First-principles data

Calculations on non-crystalline Hf<sub>0.61</sub>Ba<sub>0.39</sub>O<sub>x</sub>N<sub>y</sub> (N/(N+O) = 0.44) with r²SCAN (remark: a learned potential made the glass) yield a static dielectric constant of 17.5.
Calculations on non-crystalline HfO<sub>2</sub>-Nb<sub>2</sub>O<sub>5</sub>-SiO<sub>2</sub>-Al<sub>2</sub>O<sub>3</sub> (27.4 mol% SiO<sub>2</sub>, 14.3 mol% Nb<sub>2</sub>O<sub>5</sub> and 4.8 mol% Al<sub>2</sub>O<sub>3</sub>, balance HfO<sub>2</sub>) with r2SCAN with HSE06's shift (remark: a learned potential made the glass) yield a computed Tauc gap of 4.59 eV and a refractive index at 633 nm of 1.957.
With r²SCAN, we obtain for non-crystalline Ta<sub>2</sub>O<sub>5</sub>-Sc<sub>2</sub>O<sub>3</sub>-HfO<sub>2</sub> (34.4 mol% Ta<sub>2</sub>O<sub>5</sub> and 29.5 mol% Sc<sub>2</sub>O<sub>3</sub>, balance HfO<sub>2</sub>) (remark: a learned potential made the glass) a static dielectric constant of 20.3.
Calculations on non-crystalline Ge<sub>48</sub>Se<sub>52</sub> with r²SCAN (remark: a learned potential made the glass) yield a static dielectric constant of 19.1.
Calculations on non-crystalline TiO<sub>2</sub>-Ta<sub>2</sub>O<sub>5</sub>-Nb<sub>2</sub>O<sub>5</sub> (19.5 mol% Ta<sub>2</sub>O<sub>5</sub> and 14.8 mol% Nb<sub>2</sub>O<sub>5</sub>, balance TiO<sub>2</sub>) with r2SCAN+rVV10 (remark: a learned potential made the glass) yield a density of 5.187 g/cm³, a Young's modulus of 94.1 GPa, a mean coordination of the cations of 5.58, a mean bond length of 1.950 Å and a formation energy of -3.09 eV/atom.
Calculations on amorphous As27In19Se54 with r2SCAN with HSE06's shift (remark: a learned potential made the glass) yield a refractive index at 1550 nm of 2.930.
With r2SCAN+rVV10, we obtain for non-crystalline Hf<sub>0.68</sub>Ba<sub>0.19</sub>Al<sub>0.13</sub>O<sub>x</sub>N<sub>y</sub> (N/(N+O) = 0.31) (remark: a learned potential made the glass) a density of 7.909 g/cm³, a Young's modulus of 114 GPa, a mean coordination of the cations of 5.82, a mean bond length of 2.253 Å and a formation energy of -2.93 eV/atom.
With r²SCAN, we obtain for amorphous Si49Ge20Te31 (remark: a learned potential made the glass) a static dielectric constant of 15.5.
With r2SCAN+rVV10, we obtain for amorphous In74Sn21Ge5 oxide (remark: a learned potential made the glass) a density of 6.703 g/cm³, a Young's modulus of 108 GPa, a mean coordination of the cations of 5.64, a mean bond length of 2.124 Å and a formation energy of -1.77 eV/atom.
Calculations on non-crystalline Ga<sub>8</sub>Se<sub>63</sub>Si<sub>29</sub> with r2SCAN with HSE06's shift (remark: a learned potential made the glass) yield a refractive index at 1550 nm of 2.172.
With r²SCAN, we obtain for non-crystalline Si<sub>21</sub>Te<sub>79</sub> (remark: a learned potential made the glass) a static dielectric constant of 19.3.
Calculations on amorphous Sn68Zn23Hf9 oxide with r²SCAN (remark: a learned potential made the glass) yield a static dielectric constant of 14.2.